Computed values

[r2SCAN meta-GGA] BaLaPd2 (P21/m): reflectance at 450 nm = 41 %, reflectance at 550 nm = 45 %, reflectance at 633 nm = 48 %, reflectance at 650 nm = 48 %
[r2SCAN meta-GGA] Sc₂ZrInN (P4/mmm): reflectance at 450 nm = 54 %, reflectance at 550 nm = 52 %, reflectance at 633 nm = 53 %, reflectance at 650 nm = 52 %
[r2SCAN meta-GGA] Ca6In5Sn (Cmmm): reflectance at 450 nm = 55 %, reflectance at 550 nm = 59 %, reflectance at 633 nm = 68 %, reflectance at 650 nm = 69 %
[r²SCAN+rVV10] FrPd₂Cl₈ (P2/m): reflectance at 450 nm = 29 %, reflectance at 550 nm = 35 %, reflectance at 633 nm = 33 %, reflectance at 650 nm = 33 %